DFT results

[rev-vdW-DF2] the reaction Ni(tmeda)Cl2(g) + CH3CH(CH3)OH(g) → Ni(s) + tmeda(g) + CH3C(CH3)O(g) + 2 HCl(g), tmeda: tetramethylethylenediamine (remark: this method missed its lab check, putting depositions too far uphill): electronic reaction energy ΔEr = 1.38 eV, Gibbs reaction energy at 200 °C, all gases at 1 bar each = -0.55 eV, Gibbs reaction energy at 300 °C, all gases at 1 bar each = -0.88 eV, Gibbs reaction energy at 400 °C, all gases at 1 bar each = -1.22 eV
[optB88-vdW//rev-vdW-DF2] reaction Ti(N(CH3)2)3Cp(g) + 2 SiH3CH3(g) → TiSi2(s) + 3 CH3NCH2(g) + 7/3 CH3CCH(g) + 16/3 H2(g) (remark: this method missed its lab check, putting depositions too far uphill): electronic reaction energy ΔEr = 9.05 eV, Gibbs reaction energy at 200 °C, all gases at 1 bar each = 3.03 eV, Gibbs reaction energy at 300 °C, all gases at 1 bar each = 1.96 eV, Gibbs reaction energy at 400 °C, all gases at 1 bar each = 0.89 eV
[optB88-vdW//rev-vdW-DF2] reaction Rh(MeCp)(chd)(g) + 33/4 CH3OH(g) → Rh(s) + 33/4 CO(g) + 12 CH4(g), chd: 1,3-cyclohexadiene (remark: this method missed its lab check, putting depositions too far uphill): electronic reaction energy ΔEr = -0.88 eV, Gibbs reaction energy at 200 °C, all gases at 1 bar each = -9.44 eV, Gibbs reaction energy at 300 °C, all gases at 1 bar each = -10.97 eV, Gibbs reaction energy at 400 °C, all gases at 1 bar each = -12.48 eV
[rev-vdW-DF2] reaction MoO2(acac)2(g) + 3 H2O(g) → Mo(s) + 7/2 C2H4(g) + 3 HCHO(g) + 3 O2(g), acac: acetylacetonate (remark: this method missed its lab check, putting depositions too far uphill): electronic reaction energy ΔEr = 19.53 eV, Gibbs reaction energy at 200 °C, all gases at 1 bar each = 14.71 eV, Gibbs reaction energy at 300 °C, all gases at 1 bar each = 13.84 eV, Gibbs reaction energy at 400 °C, all gases at 1 bar each = 12.98 eV